Simulation summary

## GaAlSb2 (P-4m2), Pt on Al's site, an ordered alloy
hybrid DFT (HSE06) results
distance from the Pt atom to its nearest neighbour, Sb (charge -2): 2.57 Å
displacement of the Pt atom from the lattice site (charge -2): 0.07 Å